First-principles data

Within r2SCAN+rVV10//rev-vdW-DF2, the reaction Ru(dmpd)2* → Ru(CH3C(CH)CHC(CH2)CH3)(dmpd)* + H* on Ru(10-15) precovered with 5.9 CO per nm² (1.69 nm² cell, dmpd: 2,4-dimethylpentadienyl) (remark: the same calculation in rev-vdW-DF2 missed its lab check on clean surfaces' barriers; any barrier to entering the layer is left out; the top lies below the separated reactants or products) is found to have a transition-state energy referenced to the vapor-phase reactant of -4.16 eV.
Within optB88-vdW//rev-vdW-DF2, the dissociation of adsorbed IrCl(CO)3 into adsorbed Ir(CO)3 and Cl on Si-precovered Ir(111) (7.8 Si atoms per nm²) (cell cross-section 1.03 nm^2) (remark: the same calculation in rev-vdW-DF2 missed its lab check on clean surfaces' barriers; the surface itself rearranges) is found to have a transition-state energy referenced to the vapor-phase reactant of -2.35 eV and a coverage-induced shift of the transition-state energy from its clean-surface value, both relative to the gas phase of 0.74 eV.
the reaction MoO2I2* → MoOI2* + O* on Mo(110) precovered with 5.3 I per nm² (1.12 nm² cell) was studied in RPBE//rev-vdW-DF2 (remark: the barrier may be too high, as the path starts above the reactants' lowest state; the layer rearranges into a higher form than its reference, and a lower one may exist), where its transition-state energy referenced to the vapor-phase reactant equals 0.65 eV and its coverage-induced shift of the transition-state energy from its clean-surface value, both relative to the gas phase equals 4.28 eV.
the reaction CH3OH* → CH3O* + H* on Rh(111) precovered with 1.9 (Cp) per nm² (1.57 nm² cell) was studied in RPBE//rev-vdW-DF2 (remark: any barrier to entering the layer is left out), where its transition-state energy referenced to the vapor-phase reactant equals 0.94 eV.